Calculated properties

[HSE] gallium(III) nitride, Ge_Ga–Mn_Ga, charge +1, spin 2, about C1 symmetry, nucleus: Mn with 4 N at 1.92 to 2.08 Å, part of the defect and with the most spin (remark: transition-metal guests' couplings missed their lab check; the orbital term is left out, and may be large): ⁵⁵Mn isotropic hyperfine coupling constant = -93.3 MHz, ⁵⁵Mn dipolar HFC constant (A∥ − A_iso)/2 = -26.3 MHz